| Compound | Case | Theory | Remark | Result |
|---|---|---|---|---|
| reaction NiCl₂* + Si* → NiCl* + SiCl* on the Ni(111) surface | - | harmonic transition-state theory on optB88-vdW//rev-vdW-DF2 | the same calculation in rev-vdW-DF2 missed its lab check on barriers; the saddle is only one stage's, and another may be higher; DFT didn't follow the whole path | log10 of the backward rate constant in s⁻¹ (300 °C, per site at unit coverages) 11.7 |
| dissociation of adsorbed Si₃H₈ into adsorbed SiH₃SiH₂ and SiH₃ on the Ni/Si-terminated NiSi(111) surface bearing 1.7 CH₂CHCH₂ per nm² | 1.16 nm² cell | harmonic transition-state theory on RPBE//rev-vdW-DF2 | getting through the layer probably has a higher barrier; the saddle is mainly another motion than the bond's breaking | log10 of the backward rate constant in s⁻¹ (300 °C, per site at unit coverages) -5.5; log10 of the reaction probability per collision from the gas (300 °C, if the layer doesn't block it) -14.9 |
| the reaction CH3OH* → CH3* + OH* on Mo(110) precovered with 2.9 (CH3)3CN per nm² | 1.75 nm² cell | harmonic transition-state theory on RPBE//rev-vdW-DF2 | a structure isn't fully relaxed; a lower path, on which other bonds change too, may exist | log10 of the backward rate constant in s⁻¹ (300 °C, per site at unit coverages) -11.5; log10 of the reaction probability per collision from the gas (300 °C, if the layer doesn't block it) -17.1 |
| reaction Al(hfac)(CH3)2* → Al(CH3)2* + hfac* on Al/Cu-terminated θ-CuAl2(101) | hfac: hexafluoroacetylacetonate | harmonic transition-state theory on rev-vdW-DF2 | this method missed its lab check on barriers; the surface itself rearranges; no saddle, and the path may rise further | log10 of the backward rate constant in s⁻¹ (300 °C, per site at unit coverages) 11.5 |
| reaction Ni(CH3N(CH3)CH2C(CH3)O)(dmap)* → Ni(dmap)* + CH3N(CH3)CH2C(CH3)O* on Al-terminated Ni2Al3(10-11) | dmap: 1-dimethylamino-2-propoxide | harmonic transition-state theory on optB88-vdW//rev-vdW-DF2 | the same calculation in rev-vdW-DF2 missed its lab check on barriers | log10 of the backward rate constant in s⁻¹ (300 °C, per site at unit coverages) -3.8 |
| SiH₂Cl₂* → SiHCl₂* + H* on the Ni-terminated δ-Ni₂Si(100) surface (b < a < c setting) with 13.4 Si/nm² preadsorbed | 1.05 nm² cell | harmonic transition-state theory on RPBE//rev-vdW-DF2 | the surface itself rearranges | log10 of the backward rate constant in s⁻¹ (300 °C, per site at unit coverages) -4.4; log10 of the reaction probability per collision from the gas (300 °C) -11.5 |
| reaction Co(tmeda)Cl2* + BH2* → Co(tmeda)Cl* + BH2Cl* on Co(0001) | tmeda: tetramethylethylenediamine | harmonic transition-state theory on optB88-vdW//rev-vdW-DF2 | the same calculation in rev-vdW-DF2 missed its lab check on barriers; a pose with a barely broken bond is lower; the barrier may be far too high, as the path may not begin at the reactant's lowest pose; the path's real top is probably higher; only an estimate, as no saddle converged; further bonds break past the saddle | log10 of the backward rate constant in s⁻¹ (300 °C, per site at unit coverages) 0.3 |
| reaction N2H4* → 2 NH2* on Ir(111) precovered with 1.9 hfac per nm² | 1.61 nm² cell, hfac: hexafluoroacetylacetonate | harmonic transition-state theory on optB88-vdW//rev-vdW-DF2 | the same calculation in rev-vdW-DF2 missed its lab check on clean surfaces' barriers; the layer rearranges into a higher form than its reference, and a lower one may exist; the barrier may be too low, as DFT didn't follow the whole path | log10 of the backward rate constant in s⁻¹ (300 °C, per site at unit coverages) 4.0 |
| SiH₃CH₃* → SiH₂CH₃* + H* over Si-terminated NbSi₂(101̄2) in the presence of 3.9 N(CH₃)₂ per nm² | 1.53 nm² cell | harmonic transition-state theory on RPBE//rev-vdW-DF2 | the surface itself rearranges; the layer rearranges into a higher form than its reference, and a lower one may exist | log10 of the backward rate constant in s⁻¹ (300 °C, per site at unit coverages) 6.2 |
| the reaction HfCpCl3* + SiI3* → HfCpCl2* + SiClI3* on Si-terminated HfSi(210) (axes b < c < a) | - | harmonic transition-state theory on rev-vdW-DF2 | this method missed its lab check on barriers; an adsorbate has partly split; a pose with a barely broken bond is lower; the barrier may be too low, as DFT didn't follow the whole path | log10 of the backward rate constant in s⁻¹ (300 °C, per site at unit coverages) -0.3 |
| the reaction Ru(CH2CHCHCH2)(PhEt)* + O* → Ru(PhEt)* + CH2CHCHCH2O* on Ru(10-11) | PhEt: ethylbenzene | harmonic transition-state theory on RPBE//rev-vdW-DF2 | the barrier may be far too high, as the path may not begin at the reactant's lowest pose; an earlier saddle may be higher | log10 of the backward rate constant in s⁻¹ (300 °C, per site at unit coverages) -2.7 |
| SiH₂I₂* → SiHI₂* + H* on I-precovered, Si-terminated tetragonal MoSi₂(112) (5.6 I/nm²) | 1.24 nm² cell | harmonic transition-state theory on rev-vdW-DF2 | this method missed its lab check on clean surfaces' barriers; the surface itself rearranges; the layer rearranges into a higher form than its reference, and a lower one may exist; the barrier may be far too high, as the path may not begin at the reactant's lowest pose; the search may have missed a lower arrangement of the layer | log10 of the backward rate constant in s⁻¹ (300 °C, per site at unit coverages) 2.6 |